Simulation summary

compound & symmetry & case & theory & remark & electron effective mass [m0] & lab value \\
\hline
villiaumite (NaF) & - & - & mBJ & - & 0.69 & - \\
InAlN2 & P3m1 & - & revTPSS & - & 0.11 & - \\
ZrSiC2 & P3m1 & -1.2% uniaxial strain along [11-20] & rSCAN & doubtful & 0.24 & - \\
2H-SnS2 & - & -3% biaxial strain in the (0001) plane, other dimensions held & PBE+D3 & - & 0.34 & - \\
GaAl2N3 & I4/mmm & +1% uniaxial strain along [100] & rev-vdW-DF2 & - & 0.46 & - \\
BeZnS2 & P3m1 & +3% uniaxial strain along [0001] & DFT (r2SCAN) & - & 0.50 & - \\
wurtzite AlN & P63mc & -1% biaxial strain in the (0001) plane & LAK & - & 0.32 & - \\
zinc-blende SiC & - & +2% uniaxial strain along [110], other dimensions held & DFT (PBEsol) & - & 0.30 & unstrained SiC (zincblende, F-43m): electron mass 0.31 m_e \\
SrMg2N2 & P-3m1 & - & PBE+D3 & - & 0.18 & - \\
zinc-blende BP & F-43m & at 20 GPa & DFT (r2SCAN) & - & 0.30 & BP (zincblende, F-43m) at ambient pressure: electron mass 0.67 m_e (300 K) \\
ScInN2 & R-3m & - & DFT (PBE) & - & 0.72 & - \\
HgZnS2 & P3m1 & - & GLLB-SC & - & 0.12 & - \\
wurtzite ZnO & P63mc & +0.8% biaxial strain in the (0001) plane & GLLB-SC & - & 0.23 & unstrained ZnO (wurtzite, P63mc): electron mass 0.28 m_e (isotropic) \\
Li4H3Cl & Pm-3m & - & r²SCAN+rVV10 & doubtful & 0.53 & - \\
InAlP2 & P3m1 & -4.5% biaxial strain in the (0001) plane, other dimensions held & DFT (PBE) & - & 0.35 & - \\
Al2AsSb & P-4m2 & +0.75% biaxial strain in the (001) plane & DFT-LDA & - & 0.11 & - \\
3R-AgInO2 & - & - & DFT (PBE) & doubtful: the gap is so narrow that the bands may be inverted & 0.27 & - \\
rutile MgF2 & P42/mnm & at 2 GPa & GLLB-SC & - & 0.60 & - \\
GaAlN2 & P3m1 & -2.4% biaxial strain in the (0001) plane & RPBE & - & 0.23 & - \\
zinc-blende CdTe & - & +0.5% biaxial strain in the (001) plane & SCAN & - & 0.08 & unstrained CdTe (F-43m): electron mass 0.096 m_e (298 K, density-of-states) \\
rock-salt LiF & - & - & DFT (PBEsol) & - & 0.89 & - \\
rock-salt MgS & Fm-3m & +2% biaxial strain in the (001) plane & DFT (PBEsol) & - & 0.35 & - \\
GaAl3As4 & P-43m & - & DFT (r2SCAN) & - & 0.16 & - \\
gamma-Mg2SiO4 & - & at 5 GPa & DFT (PBEsol) & - & 0.39 & - \\